{"compound": "Mg5Be2Se3Te4", "space_group": "R3m", "method": "PET-OMat-S+D3(BJ) (machine-learned potential)", "remark": "without LO-TO splitting", "top optical phonon [cm-1]": 516}